Computed values

At the DFT (r2SCAN) level, Sc2H2S in P-3m1 shows a density of 3.31 g/cm³, an energy above competing phases of -28 meV/atom, a cohesive energy of 4.46 eV/atom and a states at Fermi level of 0.17 per eV per atom.
At the DFT (r2SCAN) level, cubic ZrCu4In in F-43m shows a density of 8.75 g/cm³, an energy above competing phases of 27 meV/atom, a cohesive energy of 4.10 eV/atom and a states at Fermi level of 0.53 per eV per atom.
According to DFT (r2SCAN), orthorhombic LiAlO2 in Pna21 has a density of 2.72 g/cm³, an energy above competing phases of 6 meV/atom and a cohesive energy of 5.68 eV/atom. In the lab, it shows a density of 2.685 g/cm³ (β, orthorhombic).
According to DFT (r2SCAN), tetragonal Sc2Ni in I4/mcm has a density of 4.34 g/cm³, an energy above competing phases of 62 meV/atom, a cohesive energy of 4.51 eV/atom and a states at Fermi level of 1.17 per eV per atom.